Computed values

1. hydroxylated monoclinic HfO2(-111), with 2.3 terminal OH, 2.3 bridging OH and 2.3 H2O per nm², one impact of a neutral 25 eV Ar atom, incident along the normal, on a line that passes 1.16 Å from H 0.2 Å above the top and 1.18 Å from O 0.3 Å below the top, slab at 0 K, depths below the host's highest atom, negative above it: r2SCAN molecular dynamics (remark: one trajectory, not a mean) projectile dNN (t = 129.5 fs) 3.77 Å
2. β-Si3N4(0001) with 6.0 OH and 6.0 NH per nm², one impact of a neutral 50 eV Ar atom, incident along the normal, aimed at a point 0.1 Å from the highest Si atom, on a line that passes 0.96 Å from O 1.2 Å above the top and 1.84 Å from H 1.1 Å above the top, slab at 0 K, depths below the host's highest atom, negative above it: r2SCAN molecular dynamics (remark: one trajectory, not a mean) projectile dNN (t = 39.1 fs) 1.98 Å, projectile dNN (t = 73.5 fs) 2.85 Å, projectile dNN (t = 89.3 fs) 2.48 Å, projectile dNN (t = 104.4 fs) 3.08 Å, projectile dNN (t = 134.1 fs) 2.97 Å